First-principles data

S (No. 9)
functional: r2SCAN+rVV10
formation energy per atom: 0.08 eV atom⁻¹
observed: S (monoclinic β, P21/c): formation enthalpy 0.3 kJ/mol, or 0.0031 eV/atom (relative to rhombic sulfur)